{"compound": "CoSc₂Ta", "space_group": "Imm2", "system": "+2% (010) biaxial strain", "method": "r2SCAN+rVV10", "V/N [Å^3/atom]": 18.5}